Calculated properties

Within WC, OSc₃Si in #221 is found to have a volume per atom of 16 Å3/atom. Ge₄Pb₃S₃Se₄ in #160 was studied in PBEsol, where its volume per atom equals 23 Å3/atom.